[HSE06 hybrid DFT] hafnium oxide [Pca2₁], Ti_Hf-N_O pair, most stable geometry for each charge state (remark: not checked against measurements): relaxation volume (charge +3, Fermi level at the valence band top) = 1.4 Å³, relaxation volume (charge +3, Fermi level at the conduction band bottom) = 5.6 Å³, slope of the formation energy with tensile biaxial strain in the (001) plane (charge +3, Fermi level at the valence band top) = -14 meV/%, slope of the formation energy with tensile strain under uniaxial stress along [100] (charge +3, Fermi level at the valence band top) = -24 meV/%
[HSE06 hybrid DFT] 4H-SiC [P63mc], interstitial N, in the lowest form on its migration path (remark: a rival form or path lies close; not checked against measurements): relaxation volume (charge 0) = 11.3 Å³
[r2SCAN meta-GGA] θ-CuAl2 [I4/mcm], Ga on Cu's site (remark: not checked against measurements): relaxation volume = 6.8 Å³, slope of the formation energy with tensile biaxial strain in the (001) plane = -42 meV/%, slope of the formation energy with tensile strain under uniaxial stress along [100] = -13 meV/%
[r2SCAN meta-GGA] wurtzite gallium nitride [P6₃mc], Cd_Ga, most stable geometry for each charge state (remark: not checked against measurements): relaxation volume (charge 0) = 8.2 Å³, slope of the formation energy with tensile biaxial strain in the (001) plane (charge 0) = -125 meV/%, slope of the formation energy with tensile strain under uniaxial stress along [100] (charge 0, minimum over orientations) = -78 meV/%, slope of the formation energy with tensile strain under uniaxial stress along [100] (charge 0, maximum over orientations) = -24 meV/%
[DD-r²SCAN] β-Si3N4 [P63/m], C on N's site next to P on Si's site, in its lowest form at each charge (remark: not checked against measurements): relaxation volume (charge 0) = 0.0 Å³, slope of the formation energy with tensile biaxial strain in the (001) plane (charge 0) = 12 meV/%, slope of the formation energy with tensile strain under uniaxial stress along [100] (charge 0, minimum over orientations) = -23 meV/%, slope of the formation energy with tensile strain under uniaxial stress along [100] (charge 0, maximum over orientations) = 50 meV/%
[DFT (PBEsol)] zinc-blende gallium phosphide [F4̄3m], Hᵢ, in the lowest-energy configuration along its migration path (remark: not checked against measurements): relaxation volume (charge -1, Fermi level at the valence band top) = 1.2 Å³, relaxation volume (charge -1, Fermi level at the conduction band bottom) = 4.6 Å³
[HSE06 hybrid DFT] alpha-quartz silica, Fe_Si, most stable geometry for each charge state (remark: not checked against measurements): relaxation volume (charge 0) = 6.5 Å³
[r2SCAN meta-GGA] zircon (ZrSiO₄), P_Si, most stable geometry for each charge state (remark: not checked against measurements): relaxation volume (charge +1, Fermi level at the valence band top) = -1.7 Å³, relaxation volume (charge +1, Fermi level at the conduction band bottom) = 2.8 Å³, slope of the formation energy with tensile biaxial strain in the (001) plane (charge +1, Fermi level at the valence band top) = -8 meV/%, slope of the formation energy with tensile strain under uniaxial stress along [100] (charge +1, Fermi level at the valence band top) = -4 meV/%
[DFT (PBEsol)] L12 scandium trialuminide, Cr_Sc (remark: not checked against measurements): relaxation volume = -8.5 Å³, local moment on the solute = 2.4 μB, change in the total moment from the defect = 2.5 μB, slope of the formation energy with tensile biaxial strain in the (001) plane = 77 meV/%, slope of the formation energy with tensile strain under uniaxial stress along [100] = 31 meV/%
[DD-r²SCAN] diamond cubic silicon, Oᵢ-Al_Si pair, most stable geometry for each charge state: relaxation volume (charge -1, Fermi level at the valence band top) = 16.1 Å³, relaxation volume (charge -1, Fermi level at the conduction band bottom) = 18.9 Å³, slope of the formation energy with tensile biaxial strain in the (001) plane (charge -1, Fermi level at the valence band top, minimum over orientations) = -127 meV/%, slope of the formation energy with tensile biaxial strain in the (001) plane (charge -1, Fermi level at the valence band top, maximum over orientations) = -125 meV/%, slope of the formation energy with tensile strain under uniaxial stress along [110] (charge -1, Fermi level at the valence band top, minimum over orientations) = -104 meV/%, slope of the formation energy with tensile strain under uniaxial stress along [110] (charge -1, Fermi level at the valence band top, maximum over orientations) = -14 meV/%
[r2SCAN meta-GGA] W [Im-3m], Nb on W's site: relaxation volume (216-site supercell) = 1.7 Å³, distance from the defect atom to the nearest W atom = 2.76 Å, Bader charge of the Nb defect atom = 0.85 e
[DFT (PBEsol)] hexagonal lanthanum oxide [P3̄m1], V_La-B_La pair, in the lowest-energy configuration along its migration path (remark: a rival form or path lies close; not checked against measurements): relaxation volume (charge -3, Fermi level at the valence band top) = 9.1 Å³, relaxation volume (charge -3, Fermi level at the conduction band bottom) = 8.1 Å³
[DD-r²SCAN] carbon [Fd3̄m], Ru_C, most stable geometry for each charge state: relaxation volume (charge 0) = 12.1 Å³, slope of the formation energy with tensile biaxial strain in the (001) plane (charge 0) = -634 meV/%, slope of the formation energy with tensile strain under uniaxial stress along [110] (charge 0) = -314 meV/%
[DD-r²SCAN] CaF2 [Fm-3m], O on F's site, in its lowest form at each charge (remark: not checked against measurements): relaxation volume (charge -1, Fermi level at the valence band top) = 5.6 Å³, relaxation volume (charge -1, Fermi level at the conduction band bottom) = -5.8 Å³, slope of the formation energy with tensile biaxial strain in the (001) plane (charge -1, Fermi level at the valence band top) = -47 meV/%, slope of the formation energy with tensile strain under uniaxial stress along [110] (charge -1, Fermi level at the valence band top) = -13 meV/%
[r2SCAN meta-GGA] CaF2-type cobalt disilicide, Ga_Si (remark: not checked against measurements): relaxation volume = 3.4 Å³, slope of the formation energy with tensile biaxial strain in the (001) plane = -33 meV/%, slope of the formation energy with tensile strain under uniaxial stress along [100] = -10 meV/%
[DD-r²SCAN] alpha-alumina [R3̄c], Ni_Al, most stable geometry for each charge state (remark: not checked against measurements): relaxation volume (charge +1, Fermi level at the valence band top) = -0.6 Å³, relaxation volume (charge +1, Fermi level at the conduction band bottom) = 7.5 Å³, slope of the formation energy with tensile biaxial strain in the (001) plane (charge +1, Fermi level at the valence band top) = 99 meV/%, slope of the formation energy with tensile strain under uniaxial stress along [100] (charge +1, Fermi level at the valence band top) = 35 meV/%
[r2SCAN meta-GGA] bixbyite indium oxide [Ia3̄], N_O-Al_In pair, most stable geometry for each charge state (remark: not checked against measurements): relaxation volume (charge +2, Fermi level at the valence band top) = -1.7 Å³, relaxation volume (charge +2, Fermi level at the conduction band bottom) = 9.1 Å³
[r2SCAN meta-GGA] zinc-blende InP [F-43m], vacancy of In next to interstitial H, in its lowest form at each charge: relaxation volume (charge -2, Fermi level at the valence band top) = -14.0 Å³, relaxation volume (charge -2, Fermi level at the conduction band bottom) = -41.4 Å³, slope of the formation energy with tensile biaxial strain in the (001) plane (charge -2, Fermi level at the valence band top) = 54 meV/%, slope of the formation energy with tensile strain under uniaxial stress along [110] (charge -2, Fermi level at the valence band top, minimum over orientations) = 20 meV/%, slope of the formation energy with tensile strain under uniaxial stress along [110] (charge -2, Fermi level at the valence band top, maximum over orientations) = 34 meV/%
[DFT (PBEsol)] Ag [Fm-3m], Sn on Ag's site (remark: this method missed its lab check): relaxation volume = 6.1 Å³, slope of the formation energy with tensile biaxial strain in the (111) plane = -51 meV/%, slope of the formation energy with tensile strain under uniaxial stress along [100] = -7 meV/%
[r2SCAN meta-GGA] palladium monosilicide [Pnma], Si_Pd: relaxation volume (96-site supercell) = 4.2 Å³, Bader charge of the antisite Si atom = 0.16 e
[DFT (PBEsol)] CsCl-type nickel monoaluminide, Ge_Ni (remark: not checked against measurements): relaxation volume = 7.7 Å³, slope of the formation energy with tensile biaxial strain in the (001) plane = -58 meV/%, slope of the formation energy with tensile strain under uniaxial stress along [100] = -17 meV/%
[r2SCAN meta-GGA] 2H-aluminum nitride, Agᵢ, in the lowest-energy configuration along its migration path (remark: not checked against measurements): relaxation volume (charge +1, Fermi level at the valence band top) = 17.8 Å³, relaxation volume (charge +1, Fermi level at the conduction band bottom) = 24.5 Å³
[HSE06 hybrid DFT] β-gallium oxide [C2/m], Oᵢ-Al_Ga pair, most stable geometry for each charge state (remark: not checked against measurements): relaxation volume (charge -2, Fermi level at the valence band top) = 6.1 Å³, relaxation volume (charge -2, Fermi level at the conduction band bottom) = -8.7 Å³, slope of the formation energy with tensile biaxial strain in the (001) plane (charge -2, Fermi level at the valence band top) = -32 meV/%, slope of the formation energy with tensile strain under uniaxial stress along [100] (charge -2, Fermi level at the valence band top) = 115 meV/%
[HSE06 hybrid DFT] zinc-blende SiGe [F-43m], Mn on Si's site, an ordered alloy, in its lowest form at each charge (remark: not checked against measurements): relaxation volume (charge 0) = 6.9 Å³, slope of the formation energy with tensile biaxial strain in the (001) plane (charge 0, minimum over orientations) = -85 meV/%, slope of the formation energy with tensile biaxial strain in the (001) plane (charge 0, maximum over orientations) = -29 meV/%, slope of the formation energy with tensile strain under uniaxial stress along [110] (charge 0, minimum over orientations) = -83 meV/%, slope of the formation energy with tensile strain under uniaxial stress along [110] (charge 0, maximum over orientations) = 1 meV/%